DFT results

- reaction Ir(Me-amd)(CO)* → Ir(CO)* + Me-amd* on Al/Ir-terminated IrAl(110), Me-amd: N,N'-dimethylacetamidinate: rev-vdW-DF2 length of the breaking Ir-N bond in the transition state 2.89 Å, modulus of the imaginary harmonic frequency of the transition structure on a rigid slab 136 1/cm, net adsorbate charge at the transition state from Bader analysis -1.40 e, zero-point energy correction to the forward activation energy -0.02 eV
- reaction Ir(Me-amd)* + H* → Ir* + HMe-amd* on Si-terminated IrSi(011) (axes b < a < c), HMe-amd: N,N'-dimethylacetamidine, Me-amd: N,N'-dimethylacetamidinate: rev-vdW-DF2 (remark: the saddle is only one stage's, and another may be higher; DFT didn't follow the whole path) length of the breaking Ir-N bond in the transition state 2.23 Å, length of the forming N-H bond in the transition state 1.39 Å, modulus of the imaginary harmonic frequency of the transition structure on a rigid slab 888 1/cm, net adsorbate charge at the transition state from Bader analysis -0.98 e, zero-point energy correction to the forward activation energy -0.06 eV